rock-salt TaC [Fm-3m], -2% biaxial strain in the (001) plane by PBE => mass density 14.78 g/cc, mean distance to the closest neighbouring atom 2.194 angstrom, distance from carbon to the closest atom in its first coordination shell 2.194 angstrom, distance from C to its farthest first-shell neighbor 2.252 angstrom, (001) out-of-plane strain 0.548 % [lab value: unstrained TaC (face-centred cubic, Fm-3m): density 14.3 g/cm³]